Calculated properties

We ran HSE06 hybrid DFT on the aluminum–lanthanum complex (AlSi–LaHf) in HfSiO4 (I41/amd, tetragonal) (charge -1, spin 1/2, about C1 symmetry, nucleus: Hf with 8 O at 2.05 to 2.30 Å, 2.05 Å from the atom with the most spin) (remark: the isotropic part lacks core polarization) and found that its ¹⁷⁷Hf isotropic hyperfine parameter a_iso is -18.9 MHz and its dipolar ¹⁷⁷Hf hyperfine coupling constant T (A∥ = a_iso + 2T) is 0.38 MHz.
When a C atom (in C5H16NSi, which has no bond to the surface; bonded to 3 H and Si; C-Si 1.86 Å) of reacted SiMe3(NMe2) (turned into C5H16NSi (with H from the slab, with no bond to the surface)) on GaAs(100)-(2×2), ending in As dimers with one H each (coverage 0.78 per nm²) is calculated with r2SCAN ΔSCF on r2SCAN+rVV10 geometries (remark: not checked against measurements; other products may be lower), the C 1s core-level shift relative to C bonded to 3 H and one Si in gas-phase SiMe3(NMe2) is 1.19 eV, the initial-state contribution to ΔEB(C 1s), referenced to the C site with one Si and 3 H neighbors in (CH3)3SiN(CH3)2(g) is 2.21 eV and the C 1s XPS shift, final-state part (ref. C bonded to 3 H and 1 Si in SiMe3(NMe2) gas) is -1.02 eV.
We ran HSE06 hybrid DFT on the palladium interstitial (Pd_i) in macedonite (PbTiO3) (with the pure elements as reservoirs) (remark: a lower state may be missing; a hybrid suits this metal reservoir poorly; not checked against measurements) and found that its defect formation enthalpy with the Fermi energy at midgap is 2.17 eV, its favoured charge state with the Fermi energy at the middle of the band gap is 2 e, its defect formation energy ΔHD,q (q = +2, EF = EV) is -0.94 eV, its defect formation energy ΔHD,q (q = +1, EF = EV) is 1.16 eV and its defect formation energy ΔHD,q (q = 0, EF = EV) is 3.42 eV.
We ran TASK on r2SCAN geometries on SiGe (space group F-43m) doped with Mg to 1.5×10²¹ cm⁻³ (6.25% substitution of Si) (ordered alloy, periodic array of neutral dopants, at the undoped r2SCAN lattice, no spin-orbit coupling) (remark: not checked against measurements) and found that its L-valley energy relative to the conduction band minimum in the undoped host is 0.541 eV.
When an In atom (bonded to 5 O; 2.96 Å from the defect) at interstitial H (charge -1; as H on metal; nearest metals Zn at 1.6 Å, In at 2.4 Å, Ga at 2.9 Å, In at 3.0 Å and In at 3.0 Å) in amorphous In-Ga-Zn-O (In:Ga:Zn = 4:1:1) is calculated with r2SCAN meta-GGA (remark: not checked against measurements; a learned potential made the glass; usually not the lowest form at this charge; without the cell's charged background, about 0.2 eV higher per unit of positive charge; with the core hole its sign may differ), the In 1s binding energy shift in the initial-state approximation, relative to the In mean in the pristine film is 0.10 eV and the initial-state In 1s core-level shift (CLS) from the same atom's binding energy in the pristine structure is 0.07 eV.
When a lone Al adatom on an Cu-doped Al(111) surface (1/4 of top-layer sites substituted) is calculated with r2SCAN+rVV10 (remark: this method missed its lab check on metal adatoms; the added element's arrangement is assumed), the Eb of the adatom relative to the free atom (negative = bound) is -3.348 eV.
When a Mo atom (in ClMoO2; bonded to 2 O and Cl, and to As of the surface) of the adsorbed product of the step MoO2Cl2 → MoO2Cl* + Cl* on bare InAs(110) (coverage 0.64 per nm²) is calculated with r2SCAN ΔSCF on r2SCAN+rVV10 geometries (remark: not checked against measurements; the product may have lower forms; less sure for a transition metal in a compound), the Mo 3d5/2 core-level shift in the initial-state approximation, referenced to Mo with 2 O and 2 Cl bonded neighbours in gaseous MoO2Cl2 is -0.53 eV.
When an O atom (bonded to 2 In and 1 Ga; 1.58 Å from the defect) at interstitial H (charge +1; as a hydroxyl; nearest metals Zn at 2.4 Å, Zn at 2.4 Å, In at 2.6 Å, Ga at 2.7 Å and In at 2.9 Å) in amorphous In-Ga-Zn-O (In:Ga:Zn = 5:1:6) is calculated with LAK on r2SCAN geometries (remark: such values missed their lab check; a learned potential made the glass), the ¹⁷O C_Q is 2.80 MHz.
When the removal of one surface atom as GeCl(g) on Ge(100)-(2×1) + 1 Cl per dimer atom + 3.1 O/nm² (1.28 nm² cell) is calculated with r2SCAN+rVV10 (remark: not checked against measurements; a rebuilt layer, which a real surface needn't reach; an upper bound), the removal energy at the easiest site found, with any ligands taken from the surface is 4.27 eV.
We ran r2SCAN+rVV10//rev-vdW-DF2 on the reaction MoF6* + SiCl3* → MoF5* + SiCl3F* on Si-terminated hexagonal MoSi2(10-11) (remark: this method puts whole depositions too far uphill; the surface itself rearranges) and found that its reaction energy with each species adsorbed separately is -0.73 eV.
When C-for-O substitution with extra H near the interface of a-SiO2 capping a-InGaZnO4 (model 2) (1.9 Å into the amorphous InGaZnO4 from interface 1) is calculated with r2SCAN meta-GGA (remark: one site in one model; shallow levels aren't counted; the passivant doesn't stay bonded at the defect; includes a wider rearrangement of the stack; its depth differs with its charge), the equilibrium charge state over the entire bandgap of amorphous InGaZnO4 is 7 e.
When the reaction NbF3Cl2(g) → NbF2Cl2(g) + F(g) is calculated with CCSD(T)//ωB97X-D3(BJ) (remark: not checked against measurements), the D_0 is 4.90 eV.
We ran rev-vdW-DF2//r2SCAN+rVV10 on the etch step (*O)3SiF + HF(g) → (*O)2SiF2 + *OH (HF breaking the Si-O back bond; biaxially strained by +4%) on α-cristobalite SiO2(101) surface with 4.9 single silanols/nm² (1.76 nm² cell) (remark: r2SCAN+rVV10 missed its lab check on barriers; a higher saddle may lie on the way) and found that its activation energy from the adsorbed state is 1.51 eV, its barrier height relative to the separated reactants is 0.78 eV and its activation energy of the reverse reaction is 1.01 eV.
We ran LDA on r2SCAN+rVV10 geometries on an orthorhombic (Pca2_1) Hf0.5Zr0.5O2(001) ferroelectric capacitor with Mo(110) electrodes at zero bias (8 cation planes thick, ordered alloy, bcc Mo strained to fit the film, abrupt single-domain model, polarization counted from cubic fluorite, with Ru in place of the metal of the electrode's first plane at its top interface, polarized away from the top interface) (remark: not checked against measurements) and found that its shift of the top interface's electron barrier from the unmodified interface's is 0.30 eV.
We ran LAK with a full core hole on r2SCAN geometries on an O atom (neighbours Ga at 1.82 Å (which has 4 O), In at 2.13 Å (5 O), Zn at 2.21 Å (5 O), In at 2.45 Å (6 O)) in amorphous In-Ga-Zn-O (In:Ga:Zn = 2:1:1) (defect-free, quenched sample 5, 1 eV broadening, energy scale calibrated to ZnO's measured peak) (remark: not checked against measurements; a learned potential made the glass) and found that its σ_peak (O K-edge absorption, 1st of 5 peaks) is 0.87 Mb, its O K-edge absorption cross section at the 2nd of 5 peaks is 0.84 Mb, its maximum cross-section of the 3rd of 5 peaks in the O K-edge absorption spectrum is 0.78 Mb, its oxygen K-edge X-ray absorption cross section at peak 4 of 5 is 0.77 Mb and its oxygen K-edge X-ray absorption cross section at peak 5 of 5 is 0.34 Mb.
We ran HSE06 on r2SCAN geometries on an O atom (bonded to 3 Ga; 2.94 Å from the defect) at interstitial H (charge +1; as a hydroxyl; nearest metals Zn at 2.3 Å, Ga at 2.6 Å, Ga at 2.6 Å, Zn at 2.6 Å and Zn at 2.7 Å) in amorphous Ga-Zn oxide (Ga:Zn = 1:1) (remark: such values missed their lab check; a learned potential made the glass) and found that its ¹⁷O C_Q is 5.70 MHz.
When the reaction B(C2H5)3(g) + NH2* → NH(B(C2H5)2)* + C2H6(g) (exchange with a surface group; the two bonds swap partners) at a surface In atom on otherwise H-covered InN(0001) (H on three top atoms in four, a neighbouring In bears H, 1.30 nm² cell) is calculated with r2SCAN+rVV10 (remark: not checked against measurements; the surface rearranged as it relaxed), the adsorption energy before reaction, E(adsorbed) − E(separated) is -1.11 eV, the E(separated products) − E(separated reactants) is -0.74 eV, the reaction energy ΔE, separated reactants → adsorbed products (before desorption) is -1.26 eV and the desorption energy E_des (gaseous product) is 0.52 eV.
When gaseous IrF3Cl (name: chlorotrifluoroiridium) is calculated with G0W0@ωB97X-D3(BJ)//ωB97X-D3(BJ) (remark: not checked against measurements), the electron binding energy of occupied level 1, numbered downward from the highest with degenerate levels taken together is 11.9 eV, the electron binding energy of occupied level 2, numbered downward from the highest with degenerate levels taken together is 12.1 eV, the electron binding energy of occupied level 3, numbered downward from the highest with degenerate levels taken together is 12.2 eV, the electron binding energy of occupied level 4, numbered downward from the highest with degenerate levels taken together is 12.7 eV, the electron binding energy of occupied level 5, numbered downward from the highest with degenerate levels taken together is 12.8 eV and the electron binding energy of occupied level 6, numbered downward from the highest with degenerate levels taken together is 13.0 eV.
When the abstraction SiCl(CH3)3(g) + CH3(g) → SiCl(CH2)(CH3)2(g) + CH4(g) is calculated with r2SCAN-D4//ωB97X-D3(BJ), the enthalpy of reaction at 298 K is -12.2 kJ mol⁻¹.
We ran B3LYP-D4/C-PCM on neutral Si–Ge bond hydrolysis in Si(GeH3)(OH)2–GeH3 (SiGe cluster model) in water (6 further explicit waters, in pure water, associative path) (remark: this method missed its lab check; ωB97M-V's barriers for Ge and SiGe are far above those from measured etch rates) and found that its Gibbs free energy increase at 25 °C between the two points that define the ωB97M-V barrier is 78.1 kJ mol⁻¹.
When a Ga DB (N_3 back-bonds) with added H, Si3N4 on polar Al0.25Ga0.75N, near-interface (0.6 Å into the Al0.25Ga0.75N from interface 1, the metal face, (0001), of Al0.25Ga0.75N against Si3N4) is calculated with r2SCAN meta-GGA (remark: one site in one model; this method missed its lab check), the length of the Ga-H bond, charge 0 is 1.605 Å, the harmonic Ga-H bond-stretching frequency, q = 0 is 1693 1/cm, the anharmonic ν̃(Ga–H) stretch, charge state 0 is 1630 1/cm, the harmonic Ga-D stretching-mode wavenumber in the 0 charge state is 1206 1/cm and the Ga-D stretch frequency including anharmonicity, defect charge 0 is 1174 1/cm.
When rupture of the silicon–oxygen bond of the low-k organosilicate model compound Si(CH3)(OH)2-OSiH3 by the HF2⁻ anion in an aqueous medium (2 further explicit waters, etchant at 1 mol/L, associative path) is calculated with ωB97M-V/SMD//B3LYP-D4 (remark: this method missed its lab check), the ΔG‡(25 °C, largest rise from reactants or any earlier minimum) is 54.7 kJ mol⁻¹, the decadic logarithm of the Eyring–Polanyi rate per bond in s⁻¹ at 25 °C with etchant at 1 mol dm⁻³ is 3.2 and the common logarithm of the per-bond second-order rate constant k2 in L mol⁻¹ s⁻¹ (Eyring theory, 25 °C, infinite dilution) is 3.2.
We ran r2SCAN meta-GGA on an O atom (bonded to 3 In and 1 Zn; 2.91 Å from the defect) at interstitial H (charge +1; as a hydroxyl; nearest metals Zn at 2.4 Å, Zn at 2.5 Å, Zn at 2.5 Å, In at 2.6 Å and In at 2.7 Å) in amorphous In-Ga-Zn-O (In:Ga:Zn = 5:1:3) (remark: not checked against measurements; a learned potential made the glass; the structure isn't a minimum in HSE06; includes a lasting rearrangement of the glass; without the cell's charged background, about 0.2 eV higher per unit of positive charge; with the core hole its sign may differ) and found that its O 1s binding energy shift in the initial-state approximation, relative to the O mean in the pristine film is 0.12 eV and its initial-state O 1s core-level shift (CLS) from the same atom's binding energy in the pristine structure is 0.10 eV.
We ran HSE06 hybrid DFT on calcium on the gallium site (CaGa) in β-Ga2O3 (charge +1, spin 1, on the Ga site with 6 O at a mean 2.00 Å, about C1 symmetry, nucleus: Ga with 4 O at 1.81 to 1.91 Å, 1.91 Å from the atom with the most spin) and found that its ⁶⁹Ga quadrupolar coupling constant CQ is 37.7 MHz, its EFG asymmetry parameter η is 0.18, its spin density integrated over the atom's Voronoi cell is -0.005 electrons, its net s-electron spin within the atom's projector augmented-wave sphere is -0.004 electrons, its p-orbital spin population in the atom's PAW sphere is -0.009 electrons and its d-projected spin magnetization within the atom's PAW sphere is 0.005 electrons.
We ran r2SCAN meta-GGA on the calcium–magnesium complex (CaAl–MgAl) in corundum (Al2O3) (in its lowest form at each charge) (remark: the pair may not be bound; not checked against measurements) and found that its double acceptor level (−1/−2) above Ev is 1.17 eV, its linear pressure coefficient of ε(-1/-2) − E_VBM is 7 meV/GPa and its shift per unit pressure of the (-1/-2) trap depth measured from the conduction band edge, EC − ET is 43 meV/GPa.
We ran harmonic transition-state theory on rev-vdW-DF2 on the reaction ScI3* → ScI2* + I* on Al/Sc-terminated Al3Sc(111) precovered with 16.4 Al per nm² (1.16 nm² cell) (remark: this method missed its lab check on clean surfaces' barriers; the surface itself rearranges; the barrier may be too high, as the path starts above the reactants' lowest state; the saddle has no imaginary mode on a rigid slab; the saddle is mainly another motion than the bond's breaking; may be too fast, as any rise to the separated fragments isn't counted) and found that its log10 of the rate constant of the forward reaction in s⁻¹ at 200 °C is 3.6, its log10 of the rate constant of the forward reaction in s⁻¹ at 300 °C is 5.1 and its log10 of the rate constant of the forward reaction in s⁻¹ at 400 °C is 6.2.
We ran r2SCAN-D4/SMD//B3LYP-D4 on the aqueous cleavage of the Ti-N bond of Ti(OH)3-NHTi(OH)3 (a cluster model of the oxidised surface of a nitride of Ti) by two HF (3 further explicit waters, etchant at 1 mol/L, its parts already together, a path on which the metal first binds the new group) (remark: this method missed its lab check; the metal has fewer neighbors than in many solids, so may react far more easily than its film; the metal may hold too few waters; ωB97M-V's barriers on metals are below measured ones; forms with a further bridge, which can be much lower, were left out) and found that its ΔG‡(25 °C, largest rise from reactants or any earlier minimum) is 31.8 kJ mol⁻¹ and its decadic logarithm of the Eyring–Polanyi rate per bond in s⁻¹ at 25 °C with the pre-formed etchant complex at 1 mol dm⁻³ is 7.2.
We ran binary-encounter-Bethe (BEB) theory on G0W0 levels//ωB97X-D3(BJ) on gaseous C2H3F (name: fluoroethylene) (remark: this method missed its lab check) and found that its total electron ionization (EI) cross-section maximum is 5.89 Å².
We ran r2SCAN+rVV10 on the antipolar Pbca phase of ZrO2 with Ga substituted on 12.5% of the cation sites and 3.12% of the O sites vacant for charge compensation (clamped to the polar phase's (111) plane at +2% biaxial strain, in its own lowest orientation, one quasi-random Zr28Ga4O62 cell) and found that its V per cation is 34.04 Å3 and its half the trace of the in-plane stress tensor (tensile positive) is 5.4 GPa.
When an N vacancy near the Si3N4/GaN interface, polar faces of GaN (3.7 Å into the amorphous Si3N4 from interface 2, the N face, (000-1), of GaN against Si3N4, at a site bonded to 3 Si) is calculated with HSE06 hybrid DFT (remark: one site in one model), the M_tot (spin) for charge state +2 is 1 Bohr magnetons, the shortest Si···Si separation across the vacancy, charge state +2 is 3.11 Å and the peak single-atom spin from Hirshfeld population analysis, on Si, in the +2 charge state is 0.60 Bohr magnetons.
When a free-standing (001) film of 6 cation layers cut from antipolar orthorhombic (Pbca) HfO2 (indexed on a 10.0 × 5.2 × 5.0 Å cell, bare, doped with 1 Al for Hf and 1 interstitial H per 52 Å² cell, dopants in the middle layers) is calculated with one-shot HSE06 on r2SCAN+rVV10 orbitals and geometries (remark: not checked against measurements; the k-mesh can miss a band edge), the ionization energy of the surface with the higher vacuum level is 7.84 eV, the ionization energy of the surface with the lower vacuum level is 6.96 eV, the electron affinity χ on the side with the higher vacuum level is 2.65 eV, the electron affinity relative to the lower of the film's two vacuum levels is 1.77 eV and the computed VBM–CBM gap (counting any surface states) is 5.19 eV.
We ran r2SCAN+rVV10 on a w-Ga0.67Sc0.33N(0001) parallel-plate capacitor (CoAl(110) plates, shorted, V = 0) (8 cation planes thick, ordered alloy with zigzag chains of the rarer cation, CsCl-type CoAl strained to fit the film, abrupt single-domain model, at the interface that the polarization points toward) (remark: not checked against measurements; the electrode is strained by up to 6.6%) and found that its surface density of contacts between the film's Ga and the electrode's Al is 4.7 per nm², its closest Ga(film)···Al(electrode) contact is 2.87 Å, its mean contact distance between the film's gallium and the electrode's aluminum atoms is 2.88 Å, its surface density of contacts between the film's Sc and the electrode's Al is 9.4 per nm², its closest Sc(film)···Al(electrode) contact is 3.06 Å and its mean contact distance between the film's scandium and the electrode's aluminum atoms is 3.21 Å.